Simulation summary

formula, method, remark, result
PbHf0.25Sn0.75O3/SrZrO3 on BaSnO3(001), a dielectric-dependent hybrid+SOC, this method failed a lab check: barrier for electrons, barrier height for electrons going from PbHf0.25Sn0.75O3 to SrZrO3 1.512 eV
Si0.4375Ge0.5625/Si0.9375Sn0.0625 on a (001) Si substrate, HSE06+SOC, -, barrier height for electrons going from Si0.4375Ge0.5625 to Si0.9375Sn0.0625 -0.220 eV; barrier height for holes going from Si0.4375Ge0.5625 to Si0.9375Sn0.0625 0.332 eV; theoretical band gap Eg of Si0.4375Ge0.5625 0.733 eV; theoretical band gap Eg of Si0.9375Sn0.0625 0.846 eV
InAs0.75P0.25/In0.9375Ga0.0625As on GaSb(001), HSE06+SOC, -, barrier height for electrons going from InAs0.75P0.25 to In0.9375Ga0.0625As -0.121 eV; barrier height for holes going from InAs0.75P0.25 to In0.9375Ga0.0625As -0.074 eV; theoretical band gap Eg of InAs0.75P0.25 0.435 eV; theoretical band gap Eg of In0.9375Ga0.0625As 0.241 eV
β-AlGaO3/β-Al0.5In0.5GaO3 on a (010) β-Ga2O3 substrate, a dielectric-dependent hybrid+SOC, -, barrier height for electrons going from β-AlGaO3 to β-Al0.5In0.5GaO3 -1.190 eV; theoretical band gap Eg of β-AlGaO3 6.116 eV; theoretical band gap Eg of β-Al0.5In0.5GaO3 4.691 eV
In0.375Al0.625P/AlP0.6875Sb0.3125 on a (001) GaAs0.8125P0.1875 substrate, HSE06+SOC, -, barrier height for electrons going from In0.375Al0.625P to AlP0.6875Sb0.3125 -0.126 eV; barrier height for holes going from In0.375Al0.625P to AlP0.6875Sb0.3125 -0.735 eV; theoretical band gap Eg of In0.375Al0.625P 2.192 eV; theoretical band gap Eg of AlP0.6875Sb0.3125 1.331 eV
In0.75Al0.25As0.9375P0.0625/In0.6875Ga0.3125As on GaAs0.1875Sb0.8125(001), HSE06+SOC, -, barrier height for electrons going from In0.75Al0.25As0.9375P0.0625 to In0.6875Ga0.3125As -0.327 eV; barrier height for holes going from In0.75Al0.25As0.9375P0.0625 to In0.6875Ga0.3125As -0.165 eV; theoretical band gap Eg of In0.75Al0.25As0.9375P0.0625 0.823 eV; theoretical band gap Eg of In0.6875Ga0.3125As 0.331 eV
Al0.75Ga0.25N/Al0.4375Ga0.5625N on a (0001) AlN substrate, HSE06+SOC, -, barrier height for electrons going from Al0.75Ga0.25N to Al0.4375Ga0.5625N -0.436 eV; theoretical band gap Eg of Al0.75Ga0.25N 5.042 eV; theoretical band gap Eg of Al0.4375Ga0.5625N 4.265 eV
GaAs0.3125Sb0.6875/AlP0.3125Sb0.6875 on a (001) InP substrate, HSE06+SOC, -, barrier height for electrons going from GaAs0.3125Sb0.6875 to AlP0.3125Sb0.6875 0.214 eV; barrier height for holes going from GaAs0.3125Sb0.6875 to AlP0.3125Sb0.6875 0.483 eV; theoretical band gap Eg of GaAs0.3125Sb0.6875 0.652 eV; theoretical band gap Eg of AlP0.3125Sb0.6875 1.349 eV
In0.6875Al0.1875Ga0.125P/In0.1875Al0.8125As0.4375P0.5625 on a (001) GaAs substrate, HSE06+SOC, -, barrier height for electrons going from In0.6875Al0.1875Ga0.125P to In0.1875Al0.8125As0.4375P0.5625 -0.127 eV; barrier height for holes going from In0.6875Al0.1875Ga0.125P to In0.1875Al0.8125As0.4375P0.5625 0.171 eV; theoretical band gap Eg of In0.6875Al0.1875Ga0.125P 1.962 eV; theoretical band gap Eg of In0.1875Al0.8125As0.4375P0.5625 2.006 eV
In0.3125Al0.6875As0.375P0.625/GaAs0.4375P0.5625 on a (001) GaAs substrate, HSE06+SOC, -, barrier height for electrons going from In0.3125Al0.6875As0.375P0.625 to GaAs0.4375P0.5625 0.152 eV; barrier height for holes going from In0.3125Al0.6875As0.375P0.625 to GaAs0.4375P0.5625 -0.467 eV; theoretical band gap Eg of In0.3125Al0.6875As0.375P0.625 2.026 eV; theoretical band gap Eg of GaAs0.4375P0.5625 1.711 eV
β-Al0.75Ga1.25O3/β-Al0.75In0.25GaO3 on β-Al0.75Ga1.25O3(−201), a dielectric-dependent hybrid+SOC, -, barrier height for electrons going from β-Al0.75Ga1.25O3 to β-Al0.75In0.25GaO3 -0.101 eV; theoretical band gap Eg of β-Al0.75Ga1.25O3 5.946 eV; theoretical band gap Eg of β-Al0.75In0.25GaO3 5.620 eV
La0.5Bi0.5Ga0.5In0.5O3/Sr0.5Pb0.5SnO3 on a (001) K0.5Na0.5NbO3 substrate, a dielectric-dependent hybrid+SOC, this method failed a lab check: barrier for electrons, barrier height for electrons going from La0.5Bi0.5Ga0.5In0.5O3 to Sr0.5Pb0.5SnO3 -0.876 eV
LaAl0.5Y0.5O3/La0.5Bi0.5Ga0.75In0.25O3 on a (001) KTaO3 substrate, a dielectric-dependent hybrid+SOC, this method failed a lab check: barrier for electrons, barrier height for electrons going from LaAl0.5Y0.5O3 to La0.5Bi0.5Ga0.75In0.25O3 -2.197 eV
PbSnO3/CaSnO3 on a (001) PrScO3 substrate, a dielectric-dependent hybrid+SOC, this method failed a lab check: barrier for electrons, barrier height for electrons going from PbSnO3 to CaSnO3 0.256 eV
PbSnO3/PbSn0.5Ti0.5O3 on a (001) PbSn0.5Ti0.5O3 substrate, a dielectric-dependent hybrid+SOC, this method failed a lab check: barrier for electrons, barrier height for electrons going from PbSnO3 to PbSn0.5Ti0.5O3 0.477 eV
In0.4375Al0.5625As/In0.5Ga0.5As on InP(001), HSE06+SOC, -, barrier height for electrons going from In0.4375Al0.5625As to In0.5Ga0.5As -0.584 eV; barrier height for holes going from In0.4375Al0.5625As to In0.5Ga0.5As -0.292 eV; theoretical band gap Eg of In0.4375Al0.5625As 1.528 eV; theoretical band gap Eg of In0.5Ga0.5As 0.652 eV
Al0.875Ga0.125As0.1875Sb0.8125/GaAs0.125Sb0.875 on a (110) GaSb substrate, HSE06+SOC, -, barrier height for electrons going from Al0.875Ga0.125As0.1875Sb0.8125 to GaAs0.125Sb0.875 -0.602 eV; barrier height for holes going from Al0.875Ga0.125As0.1875Sb0.8125 to GaAs0.125Sb0.875 -0.451 eV; theoretical band gap Eg of Al0.875Ga0.125As0.1875Sb0.8125 1.443 eV; theoretical band gap Eg of GaAs0.125Sb0.875 0.390 eV
ZnTe/Hg0.625Zn0.0625Cd0.3125Se on a (001) GaSb substrate, HSE06+SOC, -, barrier height for electrons going from ZnTe to Hg0.625Zn0.0625Cd0.3125Se -2.004 eV; barrier height for holes going from ZnTe to Hg0.625Zn0.0625Cd0.3125Se 0.376 eV; theoretical band gap Eg of ZnTe 1.959 eV; theoretical band gap Eg of Hg0.625Zn0.0625Cd0.3125Se 0.331 eV
ZnS0.625Te0.375/Zn0.375Cd0.625S on a (110) GaAs substrate, HSE06+SOC, -, barrier height for electrons going from ZnS0.625Te0.375 to Zn0.375Cd0.625S -0.533 eV; barrier height for holes going from ZnS0.625Te0.375 to Zn0.375Cd0.625S 0.989 eV; theoretical band gap Eg of ZnS0.625Te0.375 1.987 eV; theoretical band gap Eg of Zn0.375Cd0.625S 2.442 eV
InAs/In0.625Ga0.375As0.625Sb0.375 on a (001) InAs substrate, HSE06+SOC, -, barrier height for electrons going from InAs to In0.625Ga0.375As0.625Sb0.375 0.247 eV; barrier height for holes going from InAs to In0.625Ga0.375As0.625Sb0.375 -0.293 eV; theoretical band gap Eg of InAs 0.300 eV; theoretical band gap Eg of In0.625Ga0.375As0.625Sb0.375 0.254 eV
Hg0.5625Cd0.4375S0.375Te0.625/Hg0.5Cd0.5Se0.625Te0.375 on GaSb(110), HSE06+SOC, -, barrier height for electrons going from Hg0.5625Cd0.4375S0.375Te0.625 to Hg0.5Cd0.5Se0.625Te0.375 -0.023 eV; theoretical band gap Eg of Hg0.5625Cd0.4375S0.375Te0.625 0.353 eV
In0.25Al0.75P/AlP0.6875Sb0.3125 on GaAs(001), HSE06+SOC, -, barrier height for electrons going from In0.25Al0.75P to AlP0.6875Sb0.3125 0.067 eV; barrier height for holes going from In0.25Al0.75P to AlP0.6875Sb0.3125 -0.691 eV; theoretical band gap Eg of In0.25Al0.75P 2.049 eV; theoretical band gap Eg of AlP0.6875Sb0.3125 1.424 eV
CdS/Hg0.4375Cd0.5625S on InP(110), HSE06+SOC, -, barrier height for electrons going from CdS to Hg0.4375Cd0.5625S -0.513 eV; barrier height for holes going from CdS to Hg0.4375Cd0.5625S -0.305 eV; theoretical band gap Eg of CdS 2.087 eV; theoretical band gap Eg of Hg0.4375Cd0.5625S 1.268 eV
β-Al0.75Ga1.25O3/β-Al0.5Ga1.5O3 on a (010) β-Ga2O3 substrate, a dielectric-dependent hybrid+SOC, -, barrier height for electrons going from β-Al0.75Ga1.25O3 to β-Al0.5Ga1.5O3 -0.279 eV; theoretical band gap Eg of β-Al0.75Ga1.25O3 5.781 eV; theoretical band gap Eg of β-Al0.5Ga1.5O3 5.440 eV